{"compound": "gold dialuminide (AuAl₂)", "space_group": "No. 225", "system": "Nb in solid solution, chemical potentials bounded by the elemental phases or spontaneous vacancy formation, competing compounds not considered", "method": "PBEsol on r²SCAN geometries", "remark": "the same calculation in r2SCAN missed its lab check", "equilibrium activation energy of diffusion by Al vacancies, from its most stable site (Au-rich) [eV]": 2.18, "equilibrium activation energy of diffusion by Al vacancies, from its most stable site (Al-rich) [eV]": 2.86}
{"compound": "PtAl2", "space_group": "Fm-3m", "system": "dissolved Sn, rich limits set by the pure elements or spontaneous vacancies, ignoring other compounds", "method": "optB86b-vdW on r²SCAN geometries", "remark": "the same calculation in r2SCAN missed its lab check", "equilibrium activation energy of diffusion by Al vacancies, from its most stable site (Pt-rich) [eV]": 1.73, "equilibrium activation energy of diffusion by Al vacancies, from its most stable site (Al-rich) [eV]": 3.79}
{"compound": "RhAl", "space_group": "Pm-3m", "system": "dissolved Bi, rich limits set by the pure elements or spontaneous vacancies, ignoring other compounds", "method": "RPBE on r²SCAN geometries", "remark": "the same calculation in r2SCAN missed its lab check; this route is in doubt", "equilibrium activation energy of diffusion by Al vacancies, from its most stable site (Rh-rich) [eV]": 1.26, "equilibrium activation energy of diffusion by Al vacancies, from its most stable site (Al-rich) [eV]": 3.03}
{"compound": "NbAl3", "space_group": "I4/mmm", "system": "dissolved Ir, rich limits set by the pure elements or spontaneous vacancies, ignoring other compounds", "method": "RPBE on r²SCAN geometries", "remark": "the same calculation in r2SCAN missed its lab check", "equilibrium activation energy of diffusion by Al vacancies, from its most stable site (Nb-rich) [eV]": 3.44, "equilibrium activation energy of diffusion by Al vacancies, from its most stable site (Al-rich) [eV]": 5.27}